Task: estimate the rVV10 result for Nb5Cr(010) surface (Cmmm, no. 65) (20.0 Å film) (remark: doubtful: the k-mesh, or the interpolation on it, may be too coarse).
Answer: work function 4.73 eV

Task: estimate the DFT (r2SCAN) result for Ta4Co5(100) surface (I4/mmm, no. 139) (16.0 Å film).
Answer: work function 3.99 eV

Task: estimate the hybrid DFT (HSE06) result for TiTa6W5(001) surface (Immm, no. 71) (6.8 Å film).
Answer: work function 4.97 eV

Task: estimate the DFT-PBEsol result for a (100) surface slab of SrPd4Si4 (about 8 Å thick (on the ordered crystal's own axes), with Cu for the outermost Pd).
Answer: work function 4.33 eV

Q: What does DFT-PBEsol give for Sc3Zn4Al2(001) surface (C2/m, no. 12) (7.3 Å film)?
A: The work function is 3.92 eV.

Task: estimate the hybrid DFT (HSE06) result for a (010) surface slab of Zr3Pt3ZnAl2 (about 12 Å thick ({10-10} on the underlying hexagonal axes), with Pd for the outermost Pt).
Answer: work function 3.79 eV

Task: estimate the DFT (LDA) result for an antimony-on-tin substitution (Sb_Sn) in a sheet of NbSn2S6 (1 in 8).
Answer: work function 6.36 eV

Task: estimate the DFT-PBEsol result for Mn3C2(0001) surface (R-3c, no. 167) (8.8 Å film).
Answer: work function 5.34 eV

Task: estimate the DFT (r2SCAN) result for FeAs4(001) surface (C2/m, no. 12) (9.3 Å film).
Answer: work function 4.98 eV

Task: estimate the N12 result for Y8IrZn2(110) surface (C2/m, no. 12) (9.6 Å film).
Answer: work function 2.80 eV

Task: estimate the r2SCAN+D3(BJ)+SOC result for an atomically thin sheet of Bi5SbS3Te6 (Cm, no. 8) (2 layers) (remark: doubtful).
Answer: work function 4.88 eV

Task: estimate the DFT (r2SCAN) result for KAgF5(100) surface (C2/m, no. 12) (8.5 Å film).
Answer: work function 8.91 eV